Within DFT (PBEsol), Zr2FeIr [P4/mmm] is found to have a density of states within about 0.2 eV of the Fermi energy of 0.616 states/eV per atom, a Fermi-surface average of v_F of 5.337 10⁵ m/s, a spin polarization around the Fermi energy of 32.78 %, a shear modulus (VRH average) of 56.47 GPa, a Young's modulus (Voigt–Reuss–Hill average) of 153.7 GPa and an elastic modulus C11 of 251.1 GPa. Au2GaSn2 [Cmc21] was studied in DFT (PBEsol), where its density of states within about 0.2 eV of the Fermi energy equals 0.260 states/eV per atom, its shear modulus (VRH average) equals 19.08 GPa, its Young's modulus (Voigt–Reuss–Hill average) equals 52.57 GPa, its Poisson's ratio ν_H in the Hill approximation equals 0.378, its polycrystalline P-wave velocity equals 3.143 km/s and its transverse sound velocity v_t of the polycrystalline aggregate equals 1.393 km/s.